We ran r²SCAN + T-matrix and Boltzmann transport on the Cr interstitial in boron nitride (BN) (F-43m) (neutral) (remark: this method missed its lab check; may not be converged in the phonon mesh; rough, as an atom is too loosely held to be harmonic) and found that its threshold defect concentration (lowering the lattice thermal conductivity at 300 K by 10%) is 1.6e+18 cm⁻³ and its threshold defect concentration (lowering the lattice thermal conductivity at 300 K by 50%) is 1.8e+19 cm⁻³.